{"formula": "Au₈La₂Ca", "sg": "C2/m", "xc": "r²SCAN", "states at Fermi level with spin-orbit coupling [per eV per atom]": 0.28}
{"formula": "Sn₃AuPd₄Ca₂", "sg": "P-4m2", "xc": "r²SCAN", "states at Fermi level with spin-orbit coupling [per eV per atom]": 0.48}
{"formula": "Ni₉ZrHf₂", "sg": "P4/mmm", "xc": "r²SCAN", "states at Fermi level with spin-orbit coupling [per eV per atom]": 0.15, "cohesive energy with spin-orbit coupling [eV/atom]": 5.34}
{"formula": "IrCr₈", "sg": "I4/mmm", "xc": "r²SCAN", "states at Fermi level with spin-orbit coupling [per eV per atom]": 0.67, "cohesive energy with spin-orbit coupling [eV/atom]": 3.81}
{"formula": "GaZn₂Ta", "sg": "P4/mmm", "xc": "r²SCAN", "states at Fermi level with spin-orbit coupling [per eV per atom]": 0.19}
{"formula": "PdTiHf₄", "sg": "P4/mmm", "xc": "r²SCAN", "states at Fermi level with spin-orbit coupling [per eV per atom]": 1.09}
{"formula": "IrLaGe", "sg": "P2₁3", "xc": "r²SCAN", "states at Fermi level with spin-orbit coupling [per eV per atom]": 0.28}
{"formula": "Ga₃Pt₄Y₂", "sg": "Cmce", "xc": "r²SCAN", "states at Fermi level with spin-orbit coupling [per eV per atom]": 0.44}
{"formula": "VCu₂Rb₂Te₄", "sg": "C222", "xc": "r2SCAN+rVV10", "states at Fermi level with spin-orbit coupling [per eV per atom]": 0.29}
{"formula": "Sn₂Pd₅Y₂", "sg": "P4/mmm", "xc": "r²SCAN", "states at Fermi level with spin-orbit coupling [per eV per atom]": 0.38}
{"formula": "ScHf5Fe6", "sg": "Immm", "xc": "r²SCAN", "states at Fermi level with spin-orbit coupling [per eV per atom]": 0.19, "cohesive energy with spin-orbit coupling [eV/atom]": 5.26}
{"formula": "La4CoInSb", "sg": "Cmcm", "xc": "r²SCAN", "states at Fermi level with spin-orbit coupling [per eV per atom]": 0.64}
{"formula": "Zn₃IrRh₂Y₃", "sg": "P-62m", "xc": "r²SCAN", "states at Fermi level with spin-orbit coupling [per eV per atom]": 0.50, "cohesive energy with spin-orbit coupling [eV/atom]": 4.45}
{"formula": "Ir₈Rh₂Mn", "sg": "C2/m", "xc": "r²SCAN", "states at Fermi level with spin-orbit coupling [per eV per atom]": 0.93, "cohesive energy with spin-orbit coupling [eV/atom]": 6.00}
{"formula": "Ir₄Rh₄Co", "sg": "I4/mmm", "xc": "r²SCAN", "states at Fermi level with spin-orbit coupling [per eV per atom]": 1.04, "cohesive energy with spin-orbit coupling [eV/atom]": 5.71}
{"formula": "Al₃PtPd₂Zr₃", "sg": "P-62m", "xc": "r²SCAN", "states at Fermi level with spin-orbit coupling [per eV per atom]": 0.30}